First-principles data

DLPNO-CCSD(T)/CBS//B3LYP-D4 plus ωB97M-V/SMD solvation run on Si(SiH3)3-Br + HF2⁻ (Si-Br cleavage in water, cluster model of halogen-etched Si), 3 additional explicit H₂O, etchant at 1 mol L⁻¹, associative reaction path (remark: this method missed its lab check; no saddle was found, so a constrained structure stands in for it) finished: relative Gibbs energy of TS1 (Si-F formation, 25 °C, separated reactants taken as zero) = 24.5 kJ/mol, relative free energy of TS2 at 25 °C (Si-Br cleavage, separated reactants taken as zero) = -15.2 kJ/mol
r2SCAN meta-GGA run on tungsten in Im-3m, ordered Ir-for-W substitution (1 per 16 W sites), W15Ir cell in Pm-3m, no net charge finished: lattice constant a_avg expressed for the parent unit cell = 3.161 angstrom
r2SCAN meta-GGA run on zinc-blende InP in F-43m, Mg on In's site, in its lowest form at each charge finished: Ω_rel for q = -1 with E_F at the valence-band maximum = -3.2 Å³, defect relaxation volume in charge state -1 at E_F = E_CBM = -16.9 Å³, dE_f/dε_∥ ((001) biaxial strain, tension positive, charge state -1, E_F = E_VBM) = 12 meV/%, dE_f/dε (uniaxial stress ∥ [110], tensile ε > 0, q = -1, E_F = E_VBM) = 6 meV/%
RPBE on r²SCAN geometries run on tantalum nitride in P-62m, interstitial Zn (Zn_i) (remark: not checked against measurements; may not be converged with the cell's size; it pushes an atom of N off its site) finished: solution energy of Zn relative to bulk Zn = 7.58 eV
r²SCAN+rVV10 run on amorphous SiO2 surface with OSiMe3 and OH coverages of 2.1 and 2.1 nm⁻², respectively, etch step (*O)3Si(OH) + HCl(g) → (*O)3SiCl + H2O(g) (HCl replacing OH), initial d(Si-O) = 1.60, 1.61, 1.62, 1.65 Å at the reacting Si, 1.62 Å bond broken, cell area 1.45 nm² (remark: one patch of a glass that a learned potential made; one site of one small amorphous model) finished: slab HOMO energy vs. vacuum before the reaction step = -7.00 eV, slab LUMO energy vs. vacuum before the reaction step = -1.40 eV, highest occupied energy level of the slab relative to vacuum after the reaction step and removal of any gaseous product = -6.98 eV, slab LUMO energy vs. vacuum after reaction, with any gas-phase product removed = -1.31 eV
r2SCAN meta-GGA run on amorphous ternary oxide containing indium and gallium in a mole ratio of 2 to 1, O atom (bonded to 3 In; to 4 In without the defect; 2.99 Å from the defect) at interstitial H (charge -1; as a hydroxyl; nearest metals In at 2.6 Å, In at 2.6 Å, In at 2.8 Å, In at 2.9 Å and In at 3.3 Å) (remark: such values missed their lab check; a learned potential made the glass; metals trap two of the electrons, and in HSE06 such forms are almost never as stable as charge +1) finished: ¹⁷O quadrupolar coupling constant C_Q = 2.37 MHz, electric field gradient asymmetry parameter = 0.39
r2SCAN meta-GGA run on amorphous ternary oxide containing gallium and zinc in a mole ratio of 1 to 5, O atom (bonded to 1 Ga and 3 Zn; 3.36 Å from the defect) (the lower in shift of 2 such) at an O vacancy (charge +2; the missing O was bonded to 2 Ga and 1 Zn; nearest metals Ga at 1.9 Å, Zn at 2.2 Å, Zn at 3.3 Å, Zn at 3.5 Å and Zn at 3.5 Å) (remark: not checked against measurements; a learned potential made the glass; includes a lasting rearrangement of the glass; without the cell's charged background, about 0.2 eV higher per unit of positive charge; with the core hole its sign may differ) finished: initial-state O 1s core-level shift (CLS) from the mean O binding energy in the defect-free film = -0.10 eV, initial-state chemical shift of the O 1s XPS binding energy from the same atom's defect-free value = -0.35 eV
r²SCAN+rVV10 run on Ru(0001) with 1 ML of H in fcc sites, Si atom (in C8H22N2Si; bonded to H and 2 N, and to 2 Ru of the surface) of reacted SiH2(NHtBu)2 (turned into C8H23N2Si (with H from the slab, on Ru)), θ = 0.63 nm⁻² (remark: other products may be lower) finished: interatomic distance between bonded Si and H atoms = 1.66 angstrom, min. Si-N bond distance = 1.72 angstrom, largest bonded Si–N distance = 1.93 angstrom, shortest Si–Ru bond length to the surface = 2.34 angstrom, max. Si-Ru bond length (adsorbate-substrate) = 2.43 angstrom, Δz above the uppermost heavy atom of the adsorbate-free surface = 2.2 angstrom
r²SCAN molecular dynamics run on chlorinated HfO2(-111) (monoclinic) with 2.3 terminal Cl and 6.9 bridging Cl per square nanometre, recoil ejection of O from the surface, 13.65 eV O recoil perpendicular to and away from the surface, site 3.14 Å below the outermost atom, 4 O–Hf surface bonds, cell area 1.31 nm², 0 K, one run finished: E_kin,⊥ of the O atom at 96.44 fs = 2.10 eV
r²SCAN-D4/SMD//B3LYP-D4 run on the aqueous cleavage of the Sn-O bond of Sn(OH)3-OSn(OH)3 (a cluster model of SnO2) by H3PO4, 2 further explicit waters, etchant at 1 mol/L, a path on which the metal first binds the new group (remark: this method missed its lab check; rough, as its top isn't a saddle; the metal has fewer neighbors than in many solids, so may react far more easily than its film; the metal may hold too few waters; ωB97M-V's barriers on metals are below measured ones; forms with a further bridge, which can be much lower, were left out) finished: free energy of activation ΔG_act (25 °C, max. rise from reactants or any prior minimum) = 53.0 kJ/mol, base-10 logarithm of the per-bond Eyring rate in s⁻¹ at 25 °C and an etchant concentration of 1 mol L⁻¹ = 3.5
PBEsol ΔSCF on r²SCAN geometries run on beta-gallium oxide in C2/m, Hf-for-Ga substitution next to a Mg-for-Ga substitution (Hf_Ga–Mg_Ga), charge 0, on the Ga site with 6 O at 1.94 to 2.07 Å, atom: Mg with 6 O at 1.99 to 2.19 Å, part of the defect (remark: such values missed their lab check, which had only other elements; the frozen core may make Mg's shifts 10 to 20% too large) finished: Mg 2p XPS chemical shift vs. Mg on the Ga site (q = -1) = 0.53 eV
RPBE on r²SCAN geometries run on vanadium in place of an titanium atom in amorphous Ti35Al15N50, sample mean, one value per site (remark: not checked against measurements; a learned potential made the glass) finished: substitutional energy with respect to bulk vanadium and bulk titanium = 1.10 eV